compound & method & remark & E_segr vs the same defect in bulk TiN (<0 = bound) [eV] \\
\hline
diffusion of the Ti vacancy along the Σ5 (310)[001] symmetric tilt grain boundary in rock-salt TiN & r²SCAN & not checked against measurements & -0.31 \\